Computed values

- ZrSi2 [Cmcm, No. 63], Ge(Si), most favorable crystallographically distinct site, rich conditions limited only by the pure elements or spontaneous vacancies, no other intermetallics or compounds included: PBEsol on r2SCAN geometries (remark: not checked against measurements) solution energy (Zr-rich, Ge from bulk Ge) -1.02 eV, solution energy (Si-rich, Ge from bulk Ge) 0.11 eV